Calculated properties

Q: What does HSE06@PBE give for Li2TaNbO6 [#146] ((0001) plane strained biaxially by +2.4%)?
A: The computed minimum direct band gap is 5.507 eV.

Q: What does PBE0@PBE give for Ag2ClBr [R-3m] (-3% biaxial strain in the (0001) plane)?
A: The computed minimum direct band gap is 2.821 eV.